Q: What does CCSD(T)//ωB97X-D3(BJ) give for the bimolecular gas-phase exchange VOCl3 + AlI3 → VOCl2I + AlClI2 (remark: not checked against measurements)?
A: The enthalpy of reaction at 298 K is -11.8 kJ/mol.

Task: estimate the ωB97M(2)//PBE0-D3(BJ) result for the gas-phase reaction CH3CH2NH2 → C2H5 + NH2 (remark: not checked against measurements).
Answer: reaction enthalpy at 298 K 361.4 kJ/mol

Q: What does HSE give for a regular Ge-Ge bond with added NH near the interface of nitrided GeO2 on Ge(001) (1.1 Å into the Ge from interface 2) (remark: one site in one model; the defect moves or rebonds away from this site)?
A: The M_tot (spin) for charge state 0 is 0.00 μ_B.

Task: estimate the transition-state theory on HSE06-D3(BJ)//r2SCAN+rVV10 result for the etch step (*N)(*O)2Si(NH2) + HF(g) → (*N)(*O)2SiF + NH3(g) (HF replacing NH2, with a neighbouring group of the surface as the proton's relay) on NH2/OH/NH-terminated a-Si2N2O (1.7, 3.4 and 3.4 groups/nm², respectively) (at the Si atom initially bonded to two O (1.63, 1.64 Å) and two N (1.71, 1.72 Å), 1.71 Å bond cleaved, 1.18 nm² surface cell) (remark: r2SCAN+rVV10 missed its lab check on barriers; its edge-sharing tetrahedra may be unusually reactive; one patch of a glass that a learned potential made; one site of one small amorphous model; the surface is metastable, as it has a lower form).
Answer: log base 10 of the number of barrier crossings per second per open site from the gas at 250 °C and 1 Torr 1.1, log base 10 of the number of barrier crossings per second per open site from the gas at 600 °C and 1 Torr 0.9, log₁₀ of the surface reaction rate constant k (s⁻¹) from the adsorbed state at 25 °C -2.6, log₁₀ of the surface reaction rate constant k (s⁻¹) from the adsorbed state at 250 °C 3.4 and log₁₀ of the surface reaction rate constant k (s⁻¹) from the adsorbed state at 600 °C 6.6

Q: What does RPBE on r2SCAN geometries give for an extra In atom in amorphous Ru50Zr50 (relaxed from the largest voids, mean over sites) (remark: not checked against measurements; a learned potential made the glass)?
A: The dissolution energy relative to bulk In is 0.16 eV.

Task: estimate the rev-vdW-DF2 result for solid Ir(cod)(C5H5) (molecular solid in P21/c, primitive cell of 4 formula units, assumed to pack like the corresponding cobalt compound) (remark: this method missed its lab check on differences between like compounds; this functional's sublimation energies depend on the pseudopotentials).
Answer: ΔH_sub(298 K) 100.2 kJ/mol

Task: estimate the r²SCAN result for the B-vacancy pair (BAl–VN) in wurtzite aluminum nitride (P63mc, no. 186) (total magnetic moment 0 μB for q = +3 and 1 μB for q = +2).
Answer: ΔQ (+3/+2) 3.04 amu^½ Å and largest atom displacement on changing charge state, +3/+2 0.40 Å

Q: What does LAK on r2SCAN geometries give for an O atom (bonded to 2 In and 1 Zn at 1.92 to 2.21 Å) in amorphous In-Ga-Zn oxide (In:Ga:Zn = 2:1:2) (defect-free, quenched sample 5) (remark: such values missed their lab check; a learned potential made the glass)?
A: The ¹⁷O quadrupolar coupling constant C_Q is 2.10 MHz.

Q: What does B3LYP-D4/C-PCM with no outer waters give for [WCl2(OH)4]2− in water (octahedral, S = 1)?
A: The O–H bond length of the H with the most positive partial charge is 0.969 Å, the E_ZPE is 139.8 kJ/mol and the ligancy of W is 6.

Task: estimate the r²SCAN result for TiSi2 (titanium disilicide) (Cmcm, no. 63) (C49 structure, axes a < c < b, uniaxial tension along [100], other stresses relaxed) (remark: past the first instability in r2SCAN).
Answer: shortest Si–Si bond length at peak stress among bonds present in the unstrained crystal 2.39 Å, longest Si–Si bond length at peak stress (bonds as defined in the unstrained crystal) 2.68 Å, minimum Ti–Si distance at maximum stress among atoms that are neighbors in the unstrained crystal 2.62 Å and maximum Ti–Si bond length at peak stress (bonds as defined in the unstrained crystal) 2.97 Å

Task: estimate the GGA-PBEsol result for the band of the antisymmetric C-H stretch of CH2 bonded to C and Si (mixed with the antisymmetric C-H stretch of CH2 bonded to two C; one mode per cell) at the reacting site after the step O-H* + O-Si(nPr)Cl2* → (O)2Si(nPr)Cl* + HCl (earlier: Si(nPr)Cl3 binds at O-H and loses Cl as HCl) on amorphous SiO2 with 4.1 OH per nm² (1.5 nm² cell) (remark: such values missed their lab check in r2SCAN+rVV10; one small patch, and a learned potential made the glass; the product may have lower forms).
Answer: harmonic vibrational wavenumber ν̃ 2974 cm⁻¹

Q: What does optB88-vdW//rev-vdW-DF2 give for adsorbed H2 on the aluminum-terminated (001) surface of θ-phase CuAl2 precovered by 7.5 iodine atoms per square nanometer (1.46 nm² surface supercell) (remark: the same calculation in rev-vdW-DF2 missed its lab check on clean surfaces; the surface itself rearranges; may include a further rebuilding of the surface)?
A: The adsorption energy E_ads (negative = bound) is -0.08 eV and the change in E_ads with respect to the pristine surface (positive = less strongly bound) is -0.02 eV.

Q: What does r²SCAN give for an Au interstitial defect (Au_i) in ordered inverse spinel zinc orthostannate (P4122, no. 91) (remark: the spin is unsure; a lower state may be missing; the guest may have taken a host atom's site)?
A: The N_unpaired (q = +5) is 0.0, the N_unpaired (q = +4) is 1 and the local magnetic moment on the Au atom in charge state +4, within its PAW sphere is 0.35 μ_B.

Q: What does HSE give for Os on In's site in bixbyite In2O3 (Ia-3) (charge +2, spin 3/2, on the In site with 6 O at a mean 2.18 Å, about S6 symmetry, nucleus: O with 4 In at 2.10 to 2.26 Å, 4.05 Å from the atom with the most spin, mean of 6 alike)?
A: The a_iso(¹⁷O) is -2.51 MHz, the uniaxial hyperfine constant b of the oxygen-17 nucleus (A∥ = a + 2b) is -0.56 MHz, the ¹⁷O quadrupole coupling constant is -1.47 MHz, the quadrupolar asymmetry parameter η_Q is 0.29, the Voronoi spin population of the atom is 0.017 electrons and the atomic s spin population ρ_s (PAW sphere) is 0.001 electrons.

Task: estimate the r2SCAN on HSE06 geometries result for the F-Hf pair (FO–HfY) in cubic yttrium oxide (Ia-3, no. 206) (charge -2, spin 1, on the Y site with 6 O at a mean 2.28 Å, about C1 symmetry, nucleus: O with 4 Y at 2.21 to 2.32 Å, 2.23 Å from the atom with the most spin).
Answer: ¹⁷O quadrupole coupling constant 0.99 MHz and Voronoi spin population of the atom 0.068 electrons

Task: estimate the r2SCAN+rVV10//rev-vdW-DF2 result for Mo(C6H6)2 adsorbed on Mo(321) with a precoverage of 6.6 CO nm⁻² (1.67 nm² surface supercell) (remark: the same calculation in rev-vdW-DF2 missed its lab check on clean surfaces; a bond is so stretched that an adsorbate may be little more than its pieces).
Answer: adsorption energy E_ads (negative = bound) -3.82 eV

Task: estimate the B3LYP-D4/C-PCM result for the first transition state of the HF2⁻ (with NH4⁺) cleavage of the Ga-N bond in Ga(OH)2(H2O)-NHGa(OH)2(H2O), a cluster model of GaN, in water (3 further explicit waters, etchant at 1 mol/L, its parts already together, a path on which the metal first binds the new group; at this point: Ga-F forms).
Answer: magnitude of the imaginary wavenumber 66 cm⁻¹

Task: estimate the LAK on r2SCAN geometries result for a Ga atom (with a share of the trapped electrons; neighbours O at 1.93, 1.96 and 2.03 Å; nearest metal Zn at 2.43 Å; 2.77 Å from the defect) at interstitial H (charge -1; as a hydroxyl; nearest metals Zn at 2.4 Å, Zn at 2.6 Å, Zn at 2.7 Å, Zn at 2.7 Å and Zn at 2.7 Å) in non-crystalline Ga-Zn oxide of metal composition Ga:Zn = 1:5 (remark: such values missed their lab check; a learned potential made the glass; metals trap two of the electrons, and in HSE06 such forms are almost never as stable as charge +1; includes a lasting rearrangement of the glass).
Answer: NQCC C_Q for Ga-71 -30.0 MHz and η_Q 0.64

Q: What does RPBE//rev-vdW-DF2 give for the dissociation of adsorbed HCHO into adsorbed HCO and H on Rh(111) with 1.9 preadsorbed Cp ligands per nm² (1.57 nm² surface supercell) (remark: the clean surface's cell may differ in width)?
A: The change in apparent activation energy relative to the clean surface, both measured from the gas phase is 0.08 eV.

Task: estimate the ωB97M-V/SMD//B3LYP-D4 result for the first intermediate in the aqueous cleavage of the Ti-O bond of Ti(OH)3-OTi(OH)3 (a cluster model of TiO2) by HO2⁻ (keeping its O-O bond) (3 further explicit waters, etchant at 1 mol/L, a path on which the metal first binds the new group; at this point: with the bond whole and a new group other than water on the metal).
Answer: WBI of the Ti–O bond to the leaving group 1.19

Task: estimate the HISS result for the Mg-vacancy pair (MgHf–VO) in HfZrO4 (HZO) (Pc, no. 7) (at an O site coordinated by 2 Hf and 1 Zr (mean distance 2.11 Å), magnetic moment 1 μB in charge state +1 and 0 μB in charge state 0) (remark: one charge is never the lowest (negative U); the host also self-traps holes; such barriers missed their lab check, and real ones can be far lower).
Answer: ΔE_b for hole capture, q = 0 (classical, from potential energy curves along the configuration coordinate) 0.01 eV and ΔE_b for h⁺ capture (Marcus), initial charge state 0 0.01 eV

Q: What does ωB97M-V//ωB97X-D3(BJ) give for the gas-phase protolysis Rh(EtCp)(CO)2 + HCOOH → Rh(HCOO)(CO)2 + EtCpH (EtCpH: 1-ethylcyclopentadiene) (remark: this method missed its lab check on activation energies; part of the path wasn't followed, so the barrier may be higher)?
A: The 298 K activation enthalpy for the singlet channel measured from the separated-reactant asymptote is 93.7 kJ/mol.

Task: estimate the r2SCAN+rVV10 result for the band of the bend of OH bonded to two Hf (the 4th highest in wavenumber of 4 such; one mode per cell) at the reacting site after the step O-H* + RuCp2 → O-Ru(C5H5)* + CpH on hydroxylated monoclinic HfO2(-111), with 2.3 terminal OH and 2.3 bridging OH per nm² (1.3 nm² cell) (remark: such values missed their lab check in r2SCAN+rVV10; the product may have lower forms).
Answer: harmonic vibrational wavenumber ν̃ 734 cm⁻¹ and harmonic frequency of the deuterated isotopologue (D replacing H) 544 cm⁻¹

Q: What does r2SCAN+rVV10 give for the etch step *NH2 + *NH → *N + NH3(g) (NH3 forming from NH2 and a neighbouring NH; once the site has reacted with 3 HCl) on bare cubic TaN(100), distorted (1.54 nm² cell) (remark: not checked against measurements; a better way to the gas may need less; other bonds change too; the ideal slab's distortion is peculiar to this cell; the reference surface relaxed to a lower form)?
A: The desorption energy of the product molecule is 2.05 eV.